Calculations on double perovskite Ca2NiWO6 (double counting: following, kelvin: 600) with r²SCAN+DMFT at 600 K yield a DMFT magnetic-ion character of the band-edge states (lesser of the two edge values, 0 if there is no gap or a broad band defines it) of 1 %.
With r²SCAN+DMFT at 600 K, we obtain for KNb4O5F (P4/mmm, tetragonal) (double counting: following, kelvin: 600) a DMFT magnetic-ion character of the band-edge states (lesser of the two edge values, 0 if there is no gap or a broad band defines it) of 0.00 %.